DFT results

Compound  Space group  Theory  Shear modulus [GPa]  Young's modulus [GPa]
BCoNb  P6̄2m, No. 189  r2SCAN  165  410